First-principles data

Within DFT (PBEsol), Nb5B2P (space group #69) is found to have a density of states within about 0.4 eV of the Fermi level of 0.297 states/eV per atom.